* tetragonal CuSnO<sub>2</sub> [#99]: LDA near-Fermi-level density of states (DOS, window half-width ≈ 0.2 eV) 0.454 states/eV per atom, avg. Fermi velocity v<sub>F</sub> 3.226 10⁵ m/s
* hexagonal ZrNiAl [#189]: PBEsol near-Fermi-level density of states (DOS, window half-width ≈ 0.2 eV) 0.531 states/eV per atom
* Hf2ZrTiN4 [P2/m], +1% biaxial strain in the (001) plane: PBEsol near-Fermi-level density of states (DOS, window half-width ≈ 0.2 eV) 0.363 states/eV per atom, strain energy per atom 2.889 meV atom⁻¹, average in-plane stress (tensile positive) 4.653 GPa
* orthorhombic CaPdOS [#47]: PBE+U near-Fermi-level density of states (DOS, window half-width ≈ 0.2 eV) 0.615 states/eV per atom, avg. Fermi velocity v<sub>F</sub> 2.932 10⁵ m/s
* trigonal dipraseodymium trioxide (Pr<sub>2</sub>O<sub>3</sub>) [#164], +1.5% uniaxial deformation along [1-100]: PBEsol near-Fermi-level density of states (DOS, window half-width ≈ 0.2 eV) 2.179 states/eV per atom, spin polarization near E<sub>F</sub> 100 %, max. atomic spin moment m<sub>s</sub> 1.859 μB, strain energy per atom 0.978 meV atom⁻¹, tension-positive uniaxial stress 1.704 GPa
* hexagonal titanium(IV) telluride (TiTe<sub>2</sub>) [#194], at the lattice parameters of MoTe<sub>2</sub>: rev-vdW-DF2 near-Fermi-level density of states (DOS, window half-width ≈ 0.2 eV) 0.677 states/eV per atom, second-order elastic constant C<sub>11</sub> 26.64 GPa, second-order elastic constant C<sub>12</sub> 82.46 GPa, second-order elastic constant C<sub>13</sub> 21.70 GPa, second-order elastic constant C<sub>33</sub> 53.57 GPa, second-order elastic constant C<sub>44</sub> 11.28 GPa
* tetragonal vanadyl molybdate (VMoO<sub>5</sub>) [#107]: revPBE near-Fermi-level density of states (DOS, window half-width ≈ 0.2 eV) 0.302 states/eV per atom
* La2Rh2Cd [P4/mbm]: r²SCAN near-Fermi-level density of states (DOS, window half-width ≈ 0.2 eV) 0.633 states/eV per atom
* C15 CaAl2 [Fd-3m], at 0.5 GPa: PBEsol+D3 near-Fermi-level density of states (DOS, window half-width ≈ 0.2 eV) 0.447 states/eV per atom
* 3R-niobium(IV) selenide [#160]: LDA (VWN) near-Fermi-level density of states (DOS, window half-width ≈ 0.2 eV) 0.876 states/eV per atom, avg. Fermi velocity v<sub>F</sub> 2.610 10⁵ m/s
* rhombohedral ordered Ta<sub>0.8</sub>Nb<sub>0.2</sub>C [#166]: WC near-Fermi-level density of states (DOS, window half-width ≈ 0.2 eV) 0.350 states/eV per atom
* YbReMnSb2 [P3m1], -1.5% uniaxial strain along [0001]: SCAN (remark: 4f moments left out) near-Fermi-level density of states (DOS, window half-width ≈ 0.2 eV) 0.538 states/eV per atom, spin polarization near E<sub>F</sub> 43.11 %, max. atomic spin moment m<sub>s</sub> 3.383 μB